Calculated properties

At the HSE06 level, intermetallic MgAu2Al in Fm-3m, #225 shows a calculated band gap of 0.00 eV.

At the HSE06+BSE level, NiRbO6I in P312, #149 shows a median energy of the optical transitions of 4.973 eV.

According to MS-PBEl, Cs2H2Te in C2/c, #15 (biaxially strained by +2% in the (010) plane, cell otherwise fixed) has a mean electron mass of 0.70 m_e.

According to PET-OMAD-S+D3(BJ) (machine-learned potential), ordered Mg0.25Cd0.5Zn0.25Se in P1, #1 has an energy of formation of -0.68 eV/atom.